DFT results

## Si dangling bond back-bonded to two Si and one O near the interface of the HfO₂/SiO₂/Si(001) stack, 0.5 Å into the Si from interface 4, the lower (001) face of Si against SiO2, total charge 0, reaction: among the atoms of Si-H + HF, a step that breaks Si-H, O-H and Hf-F and forms Si-F, Hf-H and H-H
r2SCAN meta-GGA results
remark: one path at one site in one model; a more direct path may be much lower; the start differs between HSE06 and r2SCAN; not checked against measurements
forward barrier: 1.65 eV

## near-interface oxygen vacancy in a-HfO₂/a-In₃GaZn₂O₈, 2.9 Å into the amorphous In3GaZn2O8 from interface 1, total charge 0, reaction: the O vacancy + H2 → 2 H on its cations
r2SCAN+rVV10 results
remark: one path at one site in one model; the reactants have a lower arrangement; not checked against measurements
forward barrier: 1.11 eV
reaction energy (final less initial state): -0.03 eV

## a Ga dangling bond (backed by three N) near the interface of Si3N4 on the polar faces of GaN, 0.6 Å into the GaN from interface 1, the Ga face, (0001), of GaN against Si3N4, total charge +1, reaction: Ga-H + H on an anion → bare Ga + H2
r2SCAN meta-GGA results
remark: one path at one site in one model; not checked against measurements
forward barrier: 1.32 eV
reverse barrier: 0.35 eV
reaction energy (final less initial state): 0.98 eV

## V_O near the a-SiO₂/a-InGaZnO₄ interface, model 2, 5.4 Å into the amorphous SiO2 from interface 1, total charge 0, reaction: Si-Si + a free H atom → Si• + H-Si, or a bridge of H
RPBE results
remark: one path at one site in one model; the start was held apart, and is no minimum; a doubtful saddle; no saddle lies above both ends; not checked against measurements
forward barrier: 0.00 eV

## a Ga dangling bond (backed by three N) near the interface of Al2O3 on Al0.25Ga0.75N(0001), 0.9 Å into the Al0.25Ga0.75N from interface 1, the Ga face, (0001), of Al0.25Ga0.75N against Al2O3, total charge 0, reaction: Ga-H + HF → Ga-F + H2
RPBE results
remark: one path at one site in one model; an end point may not be fully relaxed; not checked against measurements
forward barrier: 0.26 eV

## a regular O atom near the interface of amorphous Al2O3 on β-Ga2O3(-201), 3.4 Å into the amorphous Al2O3 from interface 1, total charge +1, reaction: O-H → H on another O, sought towards the channel's middle
r2SCAN meta-GGA results
remark: one path at one site in one model; the reactants have a lower arrangement; not checked against measurements
forward barrier: 0.23 eV
reaction energy (final less initial state): 0.18 eV

## a Si dangling bond (backed by three C) near the interface of SiO2 on 4H-SiC(11-20), 0.8 Å into the 4H-SiC from interface 2, total charge 0, reaction: Si• + H2 → Si-H + H
r2SCAN meta-GGA results
remark: one path at one site in one model; the H2 is bound to the site; the same calculation in HSE06 missed its lab check
forward barrier: 0.10 eV
reverse barrier: 0.06 eV
reaction energy (final less initial state): 0.04 eV

## near-interface N dangling bond back-bonded to two Ga and one Al for SiO₂ on polar Al₀.₂₅Ga₀.₇₅N faces, 0.8 Å into the Al0.25Ga0.75N from interface 2, the N face, (000-1), of Al0.25Ga0.75N against SiO2, total charge 0, reaction: N• + H2 → N-H + H
RPBE results
remark: one path at one site in one model; the start is hardly a minimum; the reactants have a lower arrangement; not checked against measurements
forward barrier: 0.00 eV
reaction energy (final less initial state): -0.62 eV

## near-interface oxygen vacancy in a-Al₂O₃/a-InGa₃Zn₂O₈, 0.7 Å into the amorphous Al2O3 from interface 1, total charge +2, reaction: H in the O vacancy + H on a nearby anion → the vacancy + H2
HISS results
remark: one path at one site in one model; not checked against measurements
forward barrier: 0.94 eV
reverse barrier: 0.75 eV
reaction energy (final less initial state): 0.18 eV

## a Si dangling bond (backed by three O) near the interface of SiO2 on Si(001) (model 4), 3.3 Å into the amorphous SiO2 from interface 1, total charge 0, reaction: Si• + H2 → Si-H + H
HISS results
remark: one path at one site in one model; the same calculation in HSE06 missed its lab check
forward barrier: 0.52 eV

## SiO2 on Si0.75Ge0.25(001) strained to Si, Si dangling bond (backed by two Si and one Ge, a model of the Pb1 centre) near the interface, 1.0 Å into the Si0.75Ge0.25 from interface 1, total charge 0, reaction: Si• + H2 → Si-H + H
LC-ωPBE results
remark: one path at one site in one model; the same calculation in HSE06 missed its lab check
forward barrier: 1.19 eV
reverse barrier: 0.20 eV
reaction energy (final less initial state): 0.99 eV

## Si2=N• dangling bond near the Si₃N₄/Si(001) interface, 3.3 Å into the amorphous Si3N4 from interface 1, total charge 0, reaction: N-H + H′2 → N-H′ + HH′
HSE06 hybrid DFT results
remark: one path at one site in one model; not checked against measurements
forward barrier: 2.99 eV
reverse barrier: 3.25 eV
reaction energy (final less initial state): -0.26 eV

## •Si≡C3 defect near the Al₂O₃/4H-SiC(0001) interface, 0.8 Å into the 4H-SiC from interface 1, the Si face, (0001), of 4H-SiC against Al2O3, total charge 0, reaction: Si-H → bare Si + H in a nearby bond
r2SCAN meta-GGA results
remark: one path at one site in one model; the bonds that change differ from those named; the same calculation in HSE06 missed its lab check
forward barrier: 4.22 eV
reverse barrier: 0.38 eV
reaction energy (final less initial state): 3.84 eV

## V_O near the orthorhombic Hf₀.₅Zr₀.₅O₂(100)/amorphous SiO₂ interface, 1.8 Å into the orthorhombic Hf0.5Zr0.5O2 from interface 2, total charge +1, reaction: H in the O vacancy → the vacancy + H on a nearby anion
r2SCAN meta-GGA results
remark: one path at one site in one model; an end point may not be fully relaxed; the path dips below its start; not checked against measurements
forward barrier: 2.16 eV
reaction energy (final less initial state): 1.28 eV

## near-interface N dangling bond back-bonded to two Si and one Al for Si₃N₄ on polar Al₀.₂₅Ga₀.₇₅N faces, 1.2 Å into the amorphous Si3N4 from interface 1, the metal face, (0001), of Al0.25Ga0.75N against Si3N4, total charge 0, reaction: N-H + H′2 → N-H′ + HH′
HSE06 hybrid DFT results
remark: one path at one site in one model; an end point may not be fully relaxed; more than one step, with one saddle converged; not checked against measurements
forward barrier: 1.25 eV

## V_O near the a-Al₂O₃/bixbyite-In₂O₃(001) interface, 0.0 Å into the amorphous Al2O3 from interface 2, total charge 0, reaction: the O vacancy + H2 → 2 H on its cations
RPBE results
remark: one path at one site in one model; not checked against measurements
forward barrier: 0.34 eV
reverse barrier: 0.66 eV
reaction energy (final less initial state): -0.32 eV

## near-interface oxygen vacancy in a-HfO₂/a-In₂O₃, 2.6 Å into the amorphous In2O3 from interface 2, total charge +1, reaction: H in the O vacancy → the vacancy + H on a nearby anion
HISS results
remark: one path at one site in one model; may include a change elsewhere in the stack; not checked against measurements
forward barrier: 1.69 eV

## V_O near the a-HfO₂/a-SiO₂ interface, model 2, 1.0 Å into the amorphous HfO2 from interface 1, total charge +1, reaction: H in the O vacancy → the vacancy + H on a nearby anion
r2SCAN meta-GGA results
remark: one path at one site in one model; not checked against measurements
forward barrier: 2.51 eV
reverse barrier: 0.10 eV
reaction energy (final less initial state): 2.41 eV

## Si4O5N2 on Si(001), Si dangling bond (backed by three Si, a centre of the Pb family) near the interface, 0.9 Å into the Si from interface 1, total charge -1, reaction: Si-H + H in a bond of the channel → bare Si + H2
HISS results
remark: one path at one site in one model; the bonds that change differ from those named; the same calculation in HSE06 missed its lab check
forward barrier: 0.85 eV
reverse barrier: 0.36 eV
reaction energy (final less initial state): 0.49 eV

## regular As-As bond near the Al₂O₃/As-terminated In₀.₅Ga₀.₅As(001) interface, 1.2 Å into the In0.5Ga0.5As from interface 2, the lower As-terminated (001) face of In0.5Ga0.5As against Al2O3, total charge 0, reaction: As-As + H2O → As-OH + H-As
HISS results
remark: one path at one site in one model; an end point may not be fully relaxed; more than one step, with one saddle converged; the path dips below its start; not checked against measurements
forward barrier: 0.71 eV

## nitrogen vacancy near the Al₂O₃/GaN(0001) interface, 1.5 Å into the GaN from interface 1, the Ga face, (0001), of GaN against Al2O3, total charge +2, reaction: H in the N vacancy → the vacancy + H on a nearby anion
r2SCAN meta-GGA results
remark: one path at one site in one model; not checked against measurements
forward barrier: 1.21 eV
reverse barrier: 1.06 eV
reaction energy (final less initial state): 0.15 eV

## an O vacancy near the interface of amorphous HfO2 on amorphous InGa3Zn2O8, 1.4 Å into the amorphous InGa3Zn2O8 from interface 1, total charge +2, reaction: H in the O vacancy + H on a nearby anion → the vacancy + H2
HISS results
remark: one path at one site in one model; not checked against measurements
forward barrier: 0.76 eV
reverse barrier: 0.72 eV
reaction energy (final less initial state): 0.03 eV

## near-interface oxygen vacancy in a-HfO₂/a-InGaZn₄O₇, 0.1 Å into the amorphous InGaZn4O7 from interface 2, total charge +2, reaction: H in the O vacancy + H on a nearby anion → the vacancy + H2
HISS results
remark: one path at one site in one model; not checked against measurements
forward barrier: 1.13 eV
reverse barrier: 0.12 eV
reaction energy (final less initial state): 1.01 eV

## O vacancy near the a-Al₂O₃/ZnO(112̄0) interface, 0.5 Å into the amorphous Al2O3 from interface 1, total charge +1, reaction: H in the O vacancy → the vacancy + H on a nearby anion
r2SCAN meta-GGA results
remark: one path at one site in one model; not checked against measurements
forward barrier: 2.66 eV
reverse barrier: 0.62 eV
reaction energy (final less initial state): 2.04 eV